Simulation summary

r2SCAN+rVV10 with HSE06 band edges gives a BaGeF₆(112̄0)/CuInO₂(011̄2) junction a valence offset (film less substrate) of -4.97 eV and a conduction offset (film less substrate) of 1.90 eV.